Computed values

Compound	Symmetry	System	Theory	Remark	Isotropic component of the tin-119 hyperfine tensor [MHz]	Anisotropic part (A∥ − a)/2 of the ¹¹⁹Sn hyperfine interaction [MHz]
rutile SnO$_{2}$	P4$_{2}$/mnm	H-In pair (H$_\text{i}$–In$_\text{Sn}$), charge +1, spin 1/2, about C1 symmetry, nucleus: Sn with 6 O at 2.01 to 2.18 Å, 2.18 Å from the atom with the most spin	HSE06	the isotropic part lacks core polarization	107	5.60